{"formula": "N-for-O substitution in a monoclinic HfO₂(010) stack with Mo(110) electrodes on both sides", "case": "interface #1, 4.4 Å from the electrode's outermost atomic layer, in the monoclinic phase of HfO₂, CN = 3 (Hf), 9.4×10¹³/cm²", "xc": "LAK", "remark": "one site in one model; only its sign was checked against measurements", "shift of the electron barrier (positive if the effective work function rises) [eV]": 0.28}
{"formula": "vacant O site in a stack of (010)-oriented monoclinic HfO₂ between TiN(001) contacts with 7.5×10¹⁴ more O atoms per cm²", "case": "interface #2, 4.5 Å from the electrode's outermost atomic layer, in the monoclinic phase of HfO₂, CN = 4 (Hf), 9.4×10¹³/cm²", "xc": "LAK", "remark": "one site in one model; includes a wider rearrangement of the stack; only its sign was checked against measurements", "shift of the electron barrier (positive if the effective work function rises) [eV]": -0.62}